crystal & space group & case & method & remark & result \\
\hline
amorphous SiO2 with 4.1 OH groups/nm² & - & C atom (in C12H31MoN4; bonded to N and 3 C; one of 2 alike) of reacted Mo(NtBu)2(NMe2)2 (turned into C12H31MoN4 (with H from the slab, on O)), coverage 0.34 × 10¹⁴ cm⁻² & HSE06 ΔSCF on r²SCAN+rVV10 geometries & its lab check passed, but had no case like this; one small patch, and a learned potential made the glass; the surface is metastable, as it has a lower form; other products may be lower & C 1s core ionization energy (relative to the vacuum level of the surface with no adsorbate, calibrated using one experimental peak) 291.10 eV \\
SiCl2CH2CHCH2(a) → SiClCH2CHCH2(a) + Cl(a) on NiSi(111)-Ni/Si & - & - & harmonic transition-state theory on RPBE//rev-vdW-DF2 & the surface itself rearranges & log10 of the reverse rate constant in s⁻¹ at 300 °C, per site at unit coverages 6.6 \\
TiSi2(001) (Strukturbericht C54, clean surface) & - & C atom (bonded to 3 H and N; one of 4 alike) of intact adsorbed SiMe2(NMe2)2, coverage 0.64 × 10¹⁴ cm⁻² & r²SCAN ΔSCF on r²SCAN+rVV10 geometries & not checked against measurements; the thin slab distorts; the surface is metastable, as it has a lower form & C 1s core-level shift (CLS) referenced to C with 3 H and one N as neighbors in the free SiMe2(NMe2)2 molecule, with the adsorbate-free substrate's work function added -0.94 eV; initial-state part of the C 1s shift (relative to C bonded to 3 H and N in gaseous SiMe2(NMe2)2, after adding the adsorbate-free surface's work function) 1.23 eV; final-state (screening) part of the C 1s shift (relative to C bonded to 3 H and N in gaseous SiMe2(NMe2)2, after adding the adsorbate-free surface's work function) -2.17 eV \\
gas-phase reaction Mo(NMe2)4 + NH3 → Mo(NH2)(NMe2)3 + HNMe2 & - & - & r²SCAN-D4//PBE0-D3(BJ) & not checked against measurements; the barrier from the reactants' complex may be much higher & enthalpy of activation at 298 K (one step, relative to separated reactants) 48.4 kJ mol⁻¹ \\
near-interfacial O_i defect in an a-SiO2/a-InGaZnO4 stack & - & depth 6.2 Å in a-InGaZnO4 from interface 2, coordination: 1 In + 1 O + 1 Zn (q = +2), 2 Ga + 1 In + 1 Zn (q = -2) & HSE06 & one site in one model; a metastable level; the glass itself may hold the carrier; the defect moves or rebonds away from this site; this method missed its lab check; includes rebonding & configuration coordinate displacement ΔQ for the 0/-1 transition 24.3 amu^½ Å \\
bare W(110) surface & - & O atom (in ClMoO2; bonded to Mo, and to W of the surface) of the adsorbed product of the step MoO2Cl2 → MoO2Cl* + Cl*, coverage 0.88 × 10¹⁴ cm⁻² & r²SCAN on r²SCAN+rVV10 geometries & the product may have lower forms & ground-state Bader charge of O -1.02 e; final-state partial charge on O from Bader analysis, including the charge of the core hole -0.71 e; core-hole-induced increase in the adsorbate's Bader electron count (overestimates CT) 0.83 \\
hydrogenated amorphous silicon carbide (SiC:H) with 42% H (modelled as Si40C44H60) & - & one H2 molecule & transition-state theory on r²SCAN on r²SCAN+rVV10 geometries & not checked against measurements; the glass is a bond-switching model; uncertain by an order of magnitude or more; a real film may be far more permeable & log10 permeability in mol/(m s Pa) at 25 °C (dilute-gas limit, median of 5 cells) -29.0; log10 permeability in mol/(m s Pa) at 200 °C (dilute-gas limit, median of 5 cells) -23.1; log10 permeability in mol/(m s Pa) at 400 °C (dilute-gas limit, median of 5 cells) -20.1 \\
Pca2₁ Hf0.5Zr0.5O2 with 3.12% Sr on cation sites, compensated by vacancies on 1.56% of O sites & - & Zr16Hf15SrO63 SQS (one configuration), (001) film, in-plane strain 0% biaxial, single domain, long axis labelled 1, polarization axis labelled 3 with its sense taken from the fluorite parent & PBEsol & not checked against measurements & stiffness matrix element C44 83 GPa; stiffness matrix element C55 80 GPa; stiffness matrix element C66 113 GPa \\
the aqueous cleavage of the Ge-Ge bond of GeH2(OH)-GeH3 (a cluster model of germanium) by OH⁻ & - & 3 further explicit waters, etchant at 1 mol/L, associative path & LC-ωPBE-D3(BJ)/SMD//B3LYP-D4 & this method missed its lab check & Gibbs energy ΔG of the post-reactive complex relative to the reactants at infinite separation (25 °C) 17.5 kJ mol⁻¹ \\
gaseous FeF2(CO)2 & - & name: dicarbonyldifluoroiron & ωB97M-V without VV10//ωB97X-D3(BJ) & - & total dipole moment 3.61 D \\
Ag (elemental silver) & Fm-3m, No. 225 & freestanding 3.08-nm-thick (100)-oriented thin film, thickness 15 ML, temperature 300 K, current direction [011] & RPBE on rescaled r²SCAN geometries & not checked against measurements & conductance per unit width in the ballistic limit (Fermi energy shifted by -0.2 eV) 33.9 G₀/nm; conductance per unit width in the ballistic limit (Fermi energy shifted by -0.1 eV) 34.0 G₀/nm; conductance per unit width in the ballistic limit (Fermi energy shifted by +0.1 eV) 33.9 G₀/nm; conductance per unit width in the ballistic limit (Fermi energy shifted by +0.2 eV) 34.4 G₀/nm \\
wurtzite AlN co-doped with Ca (16.7% of cation sites) and V (8.33% of cation sites) & - & zero stress, one Al36Ca8V4N48 SQS supercell, best unconstrained minimum-energy path found for switching 48 f.u. & HSE06 on r²SCAN+rVV10 geometries & not checked against measurements & ferroelectric switching energy barrier 71.7 meV per formula unit \\